Computed values

[r2SCAN+rVV10] BaSrCd4N4 [C2/m]: ΔE_mix vs. P-3m1 SrCd2N2 and P-3m1 BaCd2N2 = 11.52 meV/atom